| crystal | symmetry | case | method | remark | result |
|---|---|---|---|---|---|
| rhombohedral Sn2Zn2SeTe3 | R3m, #160 | - | DFT-LDA | - | density of electronic states g(E) within roughly 0.2 eV on either side of the Fermi level 0.092 states/eV per atom |
| Zr2ZnIn | I4/mmm | - | HISS | - | theoretical E_g 0.00 eV |
| rhombohedral CdAlAsTe | R3m, #160 | - | mBJ | - | CBM effective mass 0.14 mₑ |
| rhombohedral ordered AlAs0.25Sb0.75 | R3m, #160 | - | GGA-PBEsol | - | theoretical E_g 0.41 eV |
| monoclinic Mg3CdO2S2 | C2, #5 | - | r²SCAN-L | doubtful: it includes the strain energy of another functional's geometry | formation enthalpy -1.84 eV/atom |
| tetragonal Pb3SnSeTe3 | P4/mmm, #123 | - | SCAN | - | mean atomic volume 32.4 Å³/atom |
| tetragonal ZnTi | P4/nmm, #129 | - | mBEEF | - | density of electronic states g(E) within roughly 0.2 eV on either side of the Fermi level 0.832 states/eV per atom; average Fermi velocity 2.732 10⁵ m/s |
| MoGaO4 | I41md | - | GGA-PBEsol | - | net magnetization 0.14 Bohr magnetons per atom |
| hexagonal AlNiP | P6_3/mmc, #194 | with the lattice vectors of MgNiP | GGA-PBEsol | - | density of electronic states g(E) within roughly 0.2 eV on either side of the Fermi level 0.516 states/eV per atom; largest local magnetic moment (spin contribution) 0.000 μ_B |
| Hf4Ir4BiSb3 | P-43m | - | MACE-MPA-0 (machine-learned potential) | - | Hill shear modulus 73.98 GPa; Young's modulus E in the Hill approximation 193.2 GPa; highest zone-center phonon frequency of the computed cell 178.2 cm⁻¹; ΔH_mix relative to HfIrSb (F-43m) and HfIrBi (F-43m) 2.281 meV/atom; Poisson's ratio (Hill) 0.306; longitudinal sound speed in the polycrystalline material 4.458 km/s |
| rhombohedral Sc2Ir3Ga | R-3m, #166 | - | HSE | doubtful: it includes the strain energy of another functional's geometry | formation enthalpy -0.94 eV/atom |
| PtCoO2 | R-3m | +4.5% shear strain between [1-100] and [11-20] | GGA-PBEsol | - | λ_ep 0.069; electron MFP at 300 K 49.52 nm |